With DFT-PBEsol, we obtain for Ba4Ag2O (space group P2_1/m) a bulk elastic modulus of 18 GPa. Calculations on the (100) surface of La5RuSe4 (space group I4/m) (9.5 Å film) with DFT-r2SCAN yield a near-Fermi-level density of states (DOS, window half-width ≈ 0.2 eV) of 0.651 states/eV per atom. With DFT-HSE06, we obtain for a substitutional Al impurity at the Ge site (Al(Ge)) in Y5Ge3 (space group P6_3/mcm) (1/12 substitution) a near-Fermi-level density of states (DOS, window half-width ≈ 0.4 eV) of 0.413 states/eV per atom. Calculations on a substitutional Al impurity at the In site (Al(In)) in Ca2IrInN (space group P4/mmm) (1/6 substitution) with DFT-HSE06 yield a near-Fermi-level density of states (DOS, window half-width ≈ 0.4 eV) of 0.373 states/eV per atom.